Calculated properties

Formula; Symmetry; System; Method; Strain normal to the plane (at 1.4% shear strain) [%]; Strain normal to the plane (at 3.5% shear strain) [%]; Strain normal to the plane (at 7% shear strain) [%]; Strain normal to the plane (at 10.5% shear strain) [%]; Strain normal to the plane (at 14% shear strain) [%]; Strain normal to the plane (at 17.5% shear strain) [%]
GaAs; F4̄3m, #216; ordered alloy formed by replacing 1 out of every 8 Ga atoms with Si, charge-neutral Ga₇SiAs₈ cell with F4̄3m symmetry, sheared on the (111) plane in the [112̄] direction, remaining stresses relaxed to zero; r2SCAN; 0.1; 0.4; 0.7; 0.8; 0.9; 0.8